First-principles data

[DFT-r2SCAN] SiC (P3m1): bulk modulus B = 220 GPa; vs measured: SiC (phase not stated): bulk modulus 224 GPa
[r²SCAN+rVV10] TlZn8Te6Se3 (P1): bulk modulus B = 50 GPa